Simulation summary

Sn₂VS₆ (R-3) by r2SCAN+D3(BJ) -> density 4.155 g/cm3, mean nearest-neighbour (NN) spacing 2.423 Å, cell length a 6.228 Å, unit-cell parameter c 17.16 Å, mean V-site bond distance (CN = 6) 2.382 Å
AuCuGa2O4 (P-6m2) by GGA-PBEsol -> Voigt–Reuss–Hill shear modulus 59.98 GPa, Young's modulus E in the Hill approximation 161.2 GPa, second-order elastic constant C11 250.1 GPa, second-order elastic constant C12 95.83 GPa, second-order elastic constant C13 111.2 GPa